Calculated properties

Crystal & Space group & System & Functional & Result \\
\hline
α-O4Sr2V & - & - & r²SCAN & E_form -3.08 eV atom⁻¹ \\
CoPt3 & P4/mmm, No. 123 & (110) slab, 3.8 Å thick film & r²SCAN & DOS within ~0.2 eV of E_F 1.076 states/eV per atom; spin polarization around the Fermi energy -40.82 %; largest local magnetic moment (spin contribution) 2.312 μB \\